First-principles data

With ωB97X-D3(BJ), we obtain for the product complex for the gas-phase ligand-exchange reaction HfF4 + SiH2Cl2 → HfClF3 + SiH2ClF (singlet state) a Hf-F bond length (bond that breaks during the reaction) of 2.39 Å, a Hf-F Mayer bond order (bond broken by the reaction) of 0.18, a Si-Cl bond length (bond that breaks during the reaction) of 3.25 Å, a Si-Cl Mayer bond order (bond broken by the reaction) of 0.07, a Hf–Cl separation for the bond created by the reaction of 2.38 Å and a Hf–Cl Mayer BO (bond made in the reaction) of 0.95.
With ωB97M-V without VV10//ωB97X-D3(BJ), we obtain for gaseous Sb(vinyl)Cl2 (name: dichloro(vinyl)antimony) (remark: not checked against measurements) a static electronic polarizability (αxx + αyy + αzz)/3 of 14.2 Å³.
With r2SCAN + dilute-defect thermodynamics with r2SCAN vibrations, we obtain for a native scandium interstitial in cubic AlSc in Pm-3m (Sc-Sc dumbbell on the Sc site, approximately along ⟨101⟩) (remark: not checked against measurements) a log10 ceq (per lattice site) at 400 °C, stoichiometric composition of -28.3, a base-10 logarithm of the equilibrium number of defects per lattice site at 400 °C in off-stoichiometric material with 0.2 at.% excess aluminum of -30.1 and a base-10 logarithm of the equilibrium number of defects per lattice site at 400 °C in off-stoichiometric material with 0.2 at.% excess scandium of -26.6.
With binary-encounter-Bethe (BEB) theory on Hartree-Fock orbitals with an ωB97M-V threshold, we obtain for gaseous SiHFClBr (name: bromochlorofluorosilane) (remark: not checked against measurements) a maximum total electron ionization cross section σ_max of 10.2 Å² and an incident electron energy at maximum ionization cross section of 74 eV.
With rev-vdW-DF2, we obtain for Ru(EtCp)(dmpd) adsorbed on Ru(0001) precovered with 0.6 (EtCp) per nm² (1.59 nm² cell, dmpd: 2,4-dimethylpentadienyl) a net adsorbate charge (Bader partitioning of the electron density) of -0.06 e, a change in work function due to adsorption of -0.75 eV and a highest adsorbate normal-mode frequency (harmonic approximation) of 3118 1/cm.
With rev-vdW-DF2//r2SCAN+rVV10, we obtain for the reaction OH* + benzotriazole → C6H4N3* + H2O on amorphous Al2O3 with 7.2×10¹⁴ OH/cm² (slab cell with a surface area of 1.11 nm²) (remark: r2SCAN+rVV10 missed its lab check on barriers; a higher saddle may lie on the way; one patch of a glass that a learned potential made; other bonds change too; the slab has a lower form) a TS energy relative to separated reactants of -0.79 eV.
Calculations on the gas-phase reaction [Zr(vinyl)4]2 → 2 Zr(vinyl)4 with ωB97M-V//PBE0-D3(BJ) (remark: not checked against measurements) yield an enthalpy change of dissociation at 298 K of 70.9 kJ mol⁻¹, a Gibbs free energy of reaction at 298 K and 1 bar of 4 kJ mol⁻¹, a Gibbs free energy of reaction at 500 K and 1 bar of -40 kJ mol⁻¹ and a Gibbs free energy of reaction at 700 K and 1 bar of -82 kJ mol⁻¹.
With DLPNO-CCSD(T)/CBS//B3LYP-D4 plus ωB97M-V/SMD solvation with no outer waters and a literature proton hydration energy, we obtain for the aqueous equilibrium [WO2(C6H4O2)(OH)(H2O)]⁻ ⇌ [WO3(C6H4O2)(H2O)]²⁻ + H⁺ (ligand, in any protonation state: catecholate) (remark: the same calculation in ωB97M-V/SMD missed its lab check; the method's mean absolute error on like measurements is 4.4 log units) a dissociation constant (pKa, 25 °C) of 11.5.
With r2SCAN+rVV10//rev-vdW-DF2, we obtain for Al(C7H13N)Cl2H(s) (C7H13N = C1CN2CCC1CC2 in SMILES notation) (molecular crystal, space group P21/c, hypothetical packing copied from the Ga analogue) (remark: the same calculation in rev-vdW-DF2 missed its lab check on differences between like compounds) a static sublimation energy without vibrational contributions of 110.9 kJ mol⁻¹ and an enthalpy of sublimation at 298 K of 106.4 kJ mol⁻¹.
With r2SCAN, we obtain for the 12 O atoms (those within 4 Å of the defect) at an O vacancy (charge 0; the missing O was bonded to 2 In and 2 Zn; nearest metals Zn at 1.7 Å, In at 1.9 Å, In at 2.1 Å, Zn at 2.6 Å and Zn at 3.2 Å) in amorphous phase of InGaZnO4 (270 K/ps quench) (remark: not checked against measurements; a learned potential made the glass) an initial-state contribution to the mean oxygen 1s binding-energy shift from the same atoms in the absence of the defect of 0.06 eV.
Calculations on an isolated slab with 5 metal-atom layers built from bulk ferroelectric Pca21 ZrO2 in the (011) orientation (polar axis: c, adsorbates: none) with r2SCAN+rVV10 (remark: not checked against measurements; it may have no barrier to the lower form; only metastable; the k-mesh can miss a band edge) yield an IE (positive polar face) of 4.88 eV, an ionization potential of the negatively polarized surface of 6.19 eV, an electron affinity (positive polarization face) of 1.85 eV, an electron affinity (negative polarization face) of 3.17 eV and a calculated band gap (counting any surface states) of 3.03 eV.
With PBEsol ΔSCF on r2SCAN+rVV10 geometries, we obtain for an O atom (bonded to H and C; donating an H bond to O) of intact adsorbed EtCOOH on hydroxylated (-111) surface of monoclinic HfO2 with 2.3 terminal and 2.3 bridging OH groups per nm² (at a coverage of 0.76/nm²) (remark: not checked against measurements; at best metastable, as a reacted form is lower) a core-level O 1s binding-energy shift (relative to O bonded to H and C in gaseous EtCOOH) of -1.86 eV.
With rev-vdW-DF2//r2SCAN+rVV10, we obtain for initially bare Cu(110), after adsorbing 11.2 H per nm² (0.72 nm² cell) (remark: r2SCAN+rVV10 missed its lab check on level shifts) a surface work function of 5.34 eV and a modification-induced work function change, ΔΦ of 0.61 eV.
Calculations on CH2CN adsorption on Ni-terminated δ-Ni2Si(100), axes ordered b < a < c with rev-vdW-DF2 yield a net adsorbate charge (Bader partitioning of the electron density) of -0.41 e, an adsorption-induced work function shift Δφ for a surface area of 1.05 nm² per adsorbate of -0.05 eV and a highest adsorbate normal-mode frequency (harmonic approximation) of 3052 1/cm.
Calculations on an isolated pair of neutral Ge and Ir atoms (lowest electronic state found, positive if the Ir end is positive) with scalar-relativistic r2SCAN yield a dipole moment at a separation of 0.35 Å of -1.54 D, a dipole moment at a separation of 0.4 Å of -1.22 D, a dipole moment at a separation of 0.45 Å of -2.65 D, a dipole moment at a separation of 0.5 Å of -3.40 D, a dipole moment at a separation of 0.6 Å of -3.06 D and a dipole moment at a separation of 0.7 Å of -2.45 D.
With HSE06 on r2SCAN geometries, we obtain for GaAs (F-43m) with Sn on 6.25% of the Ga sites (1.4×10²¹ cm⁻³) (periodic array of neutral dopants, at the undoped r2SCAN lattice, no spin-orbit coupling) (remark: not checked against measurements) a Fermi energy measured from the bottom of the conduction band for rigid filling of the undoped host bands with as many electrons of 0.851 eV and a density of states at EF with the host bands unperturbed and EF shifted to give the same electron concentration of 7.5e+21 per eV per cm³.
With r2SCAN + transition-state theory with r2SCAN vibrations, we obtain for orthorhombic Al3Ni5 in Cmmm (stoichiometric compound, cell setting with a < b) (remark: this method missed its lab check on diffusion in compounds; a lower path may exist) a diffusion activation energy Q in the b direction at 300 °C for net transport of entire formula units (not tracer diffusion) of 3.69 eV, a log10[Df.u. (cm² s⁻¹)] for net mass transport, not tracer diffusion, at 100 °C, ∥ b of -49.2, a log10[Df.u. (cm² s⁻¹)] for net mass transport, not tracer diffusion, at 300 °C, ∥ b of -31.9, a log10[Df.u. (cm² s⁻¹)] for net mass transport, not tracer diffusion, at 400 °C, ∥ b of -27.1, a D0,b(formula unit), net transport, not tracer of 4 cm²/s and a pressure-derived activation volume Va of the formula-unit mass-transport diffusivity (non-tracer), along [010] of 0.82 atomic volumes.
Calculations on HfReSi in P-62m (r2SCAN structure) with HSE06 yield a Fermi velocity averaged over the Fermi surface of 4.76 ×10⁵ m/s.
Calculations on polar orthorhombic (Pca21) ZrO2 with Cr on 12.5% of the cation sites and compensating vacancies on 3.12% of the O sites (stress-free, one quasi-random Zr28Cr4O62 cell, uniform polarization reversal with oxygen crossing the cation planes, through Pbcm) with HSE06 on r2SCAN+rVV10 geometries (remark: not checked against measurements; includes an atom's hop to another site) yield an activation barrier for ferroelectric switching of 165.4 meV per formula unit.
Calculations on the gas-phase dissociative ionization e⁻ + RhCp(CO)(NCMe) → RhCp(CO)⁺ + MeCN + 2 e⁻ (NCMe: acetonitrile) with ωB97M-V//ωB97X-D3(BJ) (remark: not checked against measurements) yield a thermodynamic threshold energy at 0 K of 7.99 eV.
With RPBE//rev-vdW-DF2, we obtain for SiHCl adsorbed on the (111) facet of NiSi2 with Si as the terminating layer (remark: the same calculation in rev-vdW-DF2 missed its lab check) a ΔEf (vs. SiH4(g), HCl(g), H2(g)) of -0.69 eV.
With transition-state theory on rev-vdW-DF2//r2SCAN+rVV10, we obtain for the reaction O-[C6H11]* + MoO2Cl2 → O-MoO2Cl* + [C6H11]Cl at a full inhibitor layer of 3-hexyne (bound by hexyne + H* → C6H11*; 2.7 per nm²), less one molecule per cell, on amorphous MoO3 with an OH density of 4.1 nm⁻², as a model of native Mo oxide (surface cell area 1.46 nm², p = 10 Pa) (remark: not checked against measurements; an unconfirmed saddle; one patch of a glass that a learned potential made; with estimated vibrations) a log10 of the site-normalised net rate (s⁻¹) at 250 °C, parallel reactions not considered of -15.8, a log10 of the site-normalised net rate (s⁻¹) at 400 °C, parallel reactions not considered of -12.5 and a log10 of the site-normalised net rate (s⁻¹) at 550 °C, parallel reactions not considered of -10.4.
With optB88-vdW on rev-vdW-DF2 geometries, we obtain for an ordered monolayer of the alkene C13H24 (Si-H* + R-CH=CH2 → Si-CH2CH2R*, R = undec-10-enyl) on dimerized Si(100)-(2×1) with each dimer atom's dangling bond saturated by one H (3.38 molecules per square nanometre, with 2 in the computational cell) (remark: this kind of calculation missed its lab check; such changes were mostly too negative) a work function shift ΔΦ on coating (vacuum-level step, excluding band bending) of -0.53 eV.
With DD-PBE0, we obtain for an O vacancy in amorphous In-Ga-Zn oxide (In:Ga:Zn = 1:2:1) (171-atom sample no. 1, Fermi level at the conduction band minimum, against ½O2) (remark: a learned potential made the glass; not checked against measurements) a defect formation energy at the lowest-energy site, q = +2 of 3.30 eV and a defect formation energy at the lowest-energy site, q = 0 of 2.75 eV.